DFT results

According to r2SCAN, P42/nmc tetragonal ZrO2 containing 6.25% silicon on the metal sites (epitaxial constraint: polar phase (001), biaxial strain -3%, orientation of lowest energy for this phase, 1 SQS, Zr30Si2O64) (remark: not checked against measurements; the tetragonal cell is distorted, and is tetragonal only on average) has an average high-frequency dielectric constant ε∞ of 4.90.

At the LDA level, t-ZrO2:Lu (P42/nmc) with 6.25% Lu on the cation sublattice and 1.56% charge-compensating V_O on the O sublattice (epitaxial constraint: polar phase (111), biaxial strain -2%, orientation of lowest energy for this phase, 1 SQS, Zr30Lu2O63) (remark: not checked against measurements) shows an average high-frequency dielectric constant ε∞ of 5.53.